Calculated properties

crystal, space group, method, remark, result
C12H8N2Te4, P-1, HSE06+D3(BJ), -, DOS near EF (about ±0.4 eV) 0.062 states/eV per atom
Hf4TaN4, I4/m, PET-MAD-S 1.6 (machine-learned potential), -, Voigt–Reuss–Hill shear modulus 134.3 GPa; Hill-averaged Young's modulus 336.6 GPa; elastic constant C11 425.9 GPa; elastic constant C12 149.4 GPa; elastic constant C13 95.77 GPa; elastic constant C33 513.7 GPa
ordered SnCd2Se1.5Te1.5, Cm, optB88-vdW, doubtful: it includes the strain energy of another functional's geometry, enthalpy of formation -0.4 eV atom⁻¹
SrMnSO6, P312, DFT (PBEsol), -, ΘD (elastic) 559.3 K